Calculated properties

## transition state for gas-phase ligand exchange between PtCl₂(CO)₂ and Al(C₂H₅)₃ to give Pt(C₂H₅)Cl(CO)₂ and Al(C₂H₅)₂Cl, singlet path
ωB97X-D3(BJ) results
magnitude of the imaginary wavenumber: 156 cm⁻¹
Σq_Hirshfeld (atoms of reactant 1): 0.25 e

## the transition state of the gas-phase ligand exchange Ru(CH3)Cp(CO)2 + AlCl3 → Ru(CH3)Cl(CO)2 + AlCpCl2, singlet path, step 1 of 2
ωB97X-D3(BJ) results
magnitude of the imaginary wavenumber: 125 cm⁻¹
Σq_Hirshfeld (atoms of reactant 1): 0.29 e